Simulation summary

Task: estimate the detailed balance with unit sticking on optB88-vdW//rev-vdW-DF2 result for MoCp(CO)2(NO) adsorbed on Mo(111) (remark: the same calculation in rev-vdW-DF2 missed its lab check on binding energies).
Answer: common logarithm of the desorption rate coefficient k_des in s⁻¹ at 200 °C -36.8, common logarithm of the desorption rate coefficient k_des in s⁻¹ at 300 °C -26.8 and common logarithm of the desorption rate coefficient k_des in s⁻¹ at 400 °C -19.8

Task: estimate the transition-state theory on rev-vdW-DF2//r²SCAN+rVV10 result for the reaction EtSH → SEt* + H* (by S-H scission; EtSH = ethanethiol) on pristine Cu(111) (0.88 nm² supercell, gas pressure 10 Pa) (remark: this method missed its lab check on sticking probabilities).
Answer: activation energy for reaction out of the adsorbed state from the Arrhenius equation at 250 °C 0.34 eV, log10 of the first-order rate constant for reaction of the adsorbed species, in s⁻¹, at 250 °C 9.7, base-10 logarithm of the reverse rate coefficient in s⁻¹ at 250 °C 4.3 and lg of the reactive collision probability at the surface at 250 °C -0.6

Q: What does HSE06 ΔSCF on r²SCAN geometries give for the carbon vacancy in 4H-SiC (4H polytype, charge -2, on the C site with 4 Si at 1.89 Å, atom: C with 4 Si at 1.85 to 2.14 Å, 3.0 Å from the defect) (remark: such values missed their lab check)?
A: The C 1s binding energy shift with respect to the corresponding site in the pristine bulk is -1.34 eV and the C 1s core-level shift with respect to the site-averaged pristine bulk value is -1.31 eV.

Q: What does CCSD(T)//ωB97X-D3(BJ) give for the gas-phase dissociation SnEtCl → SnEt + Cl (remark: not checked against measurements)?
A: The BDE at 0 K is 3.96 eV.

Q: What does CCSD(T)//ωB97X-D3(BJ) give for gaseous H3PO4 (name: phosphoric acid) (remark: not checked against measurements)?
A: The adiabatic ionisation energy is 10.62 eV.

Q: What does HSE06-D3//r²SCAN+rVV10 give for HfCp(NMe2)3 adsorbed on amorphous InGaZnO4 with 6.9 OH per nm² (adsorbed without dissociation, 0.86/nm²) (remark: not checked against measurements; one small patch, and a learned potential made the glass; the surface is metastable, as it has a lower form)?
A: The E_ads (negative for stable adsorption) is -2.47 eV.

Task: estimate the r²SCAN+rVV10//rev-vdW-DF2 result for Al(CH3)I2* → AlI2* + CH3* on Al-terminated θ-CuAl2(001) (remark: the same calculation in rev-vdW-DF2 missed its lab check).
Answer: forward barrier Ea,fwd, referenced to the adsorbed reactant 0.58 eV and apparent activation barrier, referenced to the gas-phase reactant -1.32 eV

Q: What does r²SCAN-D4//ωB97X-D3(BJ) give for gas-phase Fe(PF3)2⁺ production via e⁻ + Fe(PF3)3 → Fe(PF3)2⁺ + PF3 + 2e⁻ (remark: not checked against measurements)?
A: The thermochemical threshold Eth(0 K) is 8.55 eV.

Q: What does r²SCAN+rVV10 give for polar orthorhombic (Pca21) Hf0.5Zr0.5O2 with Gd on 3.12% of the cation sites, Sc on 3.12% of the cation sites and compensating vacancies on 1.56% of the O sites (stress-free, one quasi-random Hf15Zr15GdScO63 cell, single domain, axis 1 the long one and 3 along the polarization as counted from fluorite) (remark: not checked against measurements)?
A: The second-order elastic constant C44 is 87 GPa, the second-order elastic constant C55 is 84 GPa and the second-order elastic constant C66 is 119 GPa.

Task: estimate the r²SCAN+rVV10//rev-vdW-DF2 result for the breakup of surface-bound SiCl2OC(CH3)(CHC(CH3)(O)) into surface-bound acac and SiCl2 fragments on the IrSi(011) slab terminated by silicon (bulk cell edges b < a < c) (acac: acetylacetonate) (remark: the same calculation in rev-vdW-DF2 missed its lab check).
Answer: forward barrier Ea,fwd, referenced to the adsorbed reactant 0.81 eV

Q: What does dielectric-dependent r²SCAN hybrid on r²SCAN geometries give for sulfur on the arsenic sublattice at the As-core 30° Shockley partial dislocation in GaAs (F-43m) (Burgers vector 1/6⟨112⟩, line along ⟨110⟩, glide plane (111), core structure: glide set, with its core atoms paired along the line, one defect per 16.0 Å of line) (remark: the same calculation in r2SCAN missed its lab check in Si; includes the potential of a charged line, which depends on the cell)?
A: The defect–dislocation interaction energy at EF = Eg/2 above the VBM, attraction counted as positive, charge -1 at the core and +1 in bulk is 0.95 eV.

Q: What does r²SCAN+rVV10 give for the reaction Si-O + H2O → Si-OH + H-O of one molecule with one Si-O bond in Al2SiO5 glass (one bond chosen as representative, 1.6 Å long, coordination 4 O at the attacked Si and 2 Si at the leaving O, angle at that O 137°) (remark: a learned potential made the glass; other bonds change too; the attacked bond doesn't fully break)?
A: The zero-point energy correction to the reaction energy (relative to the free gas and the empty glass) is 0.14 eV.